4H-silicon carbide, sulfur-for-carbon substitution neighboring a boron-for-carbon substitution (S_{C}–B_{C}), 4H, -1 charge state, two C sites coordinated by 4 Si (1.88–1.90 Å) and by 4 Si (1.89 Å) respectively by DFT-r2SCAN -> net atomic charge from Bader analysis for one Si atom 1.3 Å from the center of the defect 2.51 e, net atomic charge from Bader analysis for one Si atom 2.2 Å from the center of the defect 2.71 e, q_Bader(Si) averaged over 2 atoms 2.5 Å from the defect center 2.56 e, net atomic charge from Bader analysis for one Si atom 3.2 Å from the center of the defect 2.72 e, net atomic charge from Bader analysis for one Si atom 3.3 Å from the center of the defect 2.58 e, net atomic charge from Bader analysis for one C atom 3.4 Å from the center of the defect -2.79 e